First-principles data

TiBaO3 (space group P21/m) by r2SCAN (remark: doubtful: two programs disagree under PBEsol) -> lattice constant a 6.168 Å
Ti2VHfN4 (space group Pmm2) by r2SCAN -> formation energy -1.63 eV per atom
SnPtPd2 (space group P4/mmm), (001) in-plane biaxial strain of -1.5% by LAK -> mean Fermi velocity 2.332 10⁵ m/s, energy relative to the unstrained cell 5.439 meV/atom, mean in-plane stress, positive in tension -3.370 GPa
zinc-blende SiGe, biaxially strained by +2% in the (110) plane, cell otherwise fixed by HSE06 -> theoretical band gap 1.04 eV; vs measured: Si0.5Ge0.5 (alloy, amorphous): optical gap = 1.43 eV (film, hydrogenated a-Si,Ge:H, about 50 at.% Ge, magnetron sputtered, Tauc plot)
GaInSc4C2 (space group P-6m2) by HSE12s -> density of states within about 0.2 eV of the Fermi level 0.281 states/eV per atom
Pd2Cl5F3 (space group Cm) by r2SCAN+SOC (remark: doubtful) -> hole mass (harmonic mean over directions) 3.276 m_e
TiZr2S2Se4 (space group C2/m) by LDA -> formation energy -1.43 eV per atom
CrTiZr2Hf4N4 (space group Imm2) by HSE06 -> magnetic moment 0.19 μB per atom
ZrZn2O4 (space group C2/m) by PBEsol+U -> electron effective mass 0.36 electron masses
In3Al5P6As2 (space group R3m) by PBEsol -> hole mass (harmonic mean over directions) 0.269 m_e, shear modulus (Hill average) 37.94 GPa, Young's modulus (Hill average) 97.36 GPa, elastic constant C11 132.1 GPa, elastic constant C12 49.01 GPa
Nb3WTa2 (space group Amm2) by HSE06 (remark: doubtful: it includes the strain energy of another functional's geometry) -> formation energy -0.01 eV per atom
NbTaHf2C4 (space group P2/m) by OFR2 -> formation energy -0.96 eV per atom
AlInSc3N5 (space group I4mm) by PBEsol -> formation energy -1.37 eV per atom
Pb2Zn4Se4TeS (space group Cm) by r2SCAN -> formation energy -0.64 eV per atom
Fe2InB2 (space group Cmmm) by r2SCAN+SOC (remark: not the ground state) -> magnetic moment 0.59 μB per atom
Mo2VS5Se (space group P3m1), constrained to the WMo2S5Se lattice by r2SCAN+D3(BJ) -> density of states within about 0.2 eV of the Fermi level 0.123 states/eV per atom, spin polarisation near the Fermi level -62.74 %, largest spin moment on one atom 0.956 μB
Al2In2As3Sb (space group R3m), +3% [1-100] uniaxial strain by r2SCAN -> volume 27.5 Å³ per atom
Hf2S (space group P-3m1) by PBEsol -> volume 18.7 Å³ per atom
LiAg3S2 (space group R-3m) by r2SCAN (remark: doubtful: it relaxed to a cell whose proportions differ from the given one's by over 8%) -> volume 24.7 Å³ per atom
SnHgPb3Te5 (space group R3m) by B3LYP (remark: doubtful: it relaxed to a cell whose proportions differ from the given one's by over 8%) -> volume 38.9 Å³ per atom
RbCs3S2 (space group P-4m2) by PET-MAD-S 1.6 (machine-learned potential) -> volume 43.9 Å³ per atom
HfThBr8 (space group I-4m2) by PBEsol -> theoretical band gap 2.38 eV
Sn4CdZn3Sc4 (space group Imm2) by HSE06 -> formation energy -0.43 eV per atom
PCl3 (space group P63) by GLLB-SC (remark: doubtful) -> electron effective mass 2.64 electron masses
AlB2-type TiB2 (space group P6/mmm), +1.2% biaxial strain in the (10-10) plane by r2SCAN-L -> theoretical band gap 0.00 eV; vs measured: unstrained TiB2 (P6/mmm): band gap = 0 eV (a metal, no gap)
SnCaAu2Se2Te2 (space group C2) by PBEsol -> hole mass (harmonic mean over directions) 0.499 m_e, shear modulus (Hill average) 8.85 GPa, Young's modulus (Hill average) 23.17 GPa, Poisson's ratio (Hill average) 0.308, longitudinal speed of sound in a polycrystal 2.139 km/s, transverse speed of sound in a polycrystal 1.126 km/s
MoTa7 (space group P4/mmm) by PET-OMat-S (machine-learned potential) -> bulk modulus 190 GPa
In2CaGe2 (space group P-3m1) by PET-OMAD-S (machine-learned potential) -> elastic constant C44 26.18 GPa, Poisson's ratio (Hill average) 0.262, longitudinal speed of sound in a polycrystal 3.908 km/s, transverse speed of sound in a polycrystal 2.218 km/s, elastic Debye temperature 252.9 K
SnHfO4 (space group Cmmm), (001) in-plane biaxial strain of -3% by HSE06+BSE -> refractive index at 589 nm with excitons 2.067
MgLiN3O6 (space group R3m) by PBE0 -> theoretical band gap 4.99 eV
Al4As3Sb (space group P-4m2) by PBEsol -> electron effective mass 0.20 electron masses
hexagonal WC (space group P-6m2) by SevenNet-0 (machine-learned potential) (remark: without LO-TO splitting) -> highest zone-center phonon 467 cm⁻¹